AuPd2CoSn2 in P3m1, No. 156 by AM05 => cell volume per atom 16.0 Å³ per atom